{"compound": "(101) face of alpha-cristobalite SiO₂ carrying 4.9 hydroxyls per square nanometre as single silanols", "system": "surface O atom (bonded to Si, and to Mo of the adsorbate; 0.4 Å below the adsorbate-free surface's top heavy atom) beside the adsorbed product of the step O-MoCl4* + HCOOH → O-MoCl3(O2CH)* + HCl (earlier: MoCl5 binds at O-H and loses Cl as HCl), adsorbate coverage of 0.61 per nm²", "method": "HSE06 ΔSCF on r²SCAN+rVV10 geometries", "remark": "its lab check passed, but had no case like this; the product may have lower forms", "binding energy E_b of the oxygen 1s level with respect to the vacuum level of the surface without adsorbates (calibrated to one measured line) [eV]": 538.60, "O 1s core-level shift with respect to the substrate line [eV]": 0.65}